Calculations on NbSi [Cmcm, orthorhombic] (temperature: 20) with self-consistent phonons (a learned potential corrected by r2SCAN, on DFT's structure as the potential relaxed it when warm) yield a minimum static SCPH frequency in the supercell at 20 K with a machine-learned potential corrected to r2SCAN of 60 cm^-1, a SCPH static frequency of the lowest cell-doubling phonon at 20 K with an r2SCAN-corrected MLIP of 76 cm^-1, a static-limit frequency of the softest q = 0 optical phonon at 20 K from SCPH with a machine-learned force field corrected to r²SCAN of 187 cm^-1, an anharmonicity score σ^A with quantum zero-point fluctuations at 20 K from SCPH using an r2SCAN-corrected machine-learned potential of 0.11, a V(20 K) from SCPH with an ML potential corrected to r²SCAN of 15.41 Å³/atom and a SCPH lattice vibrational free energy at 20 K (r2SCAN-corrected machine-learned force field) of 48.6 meV/atom.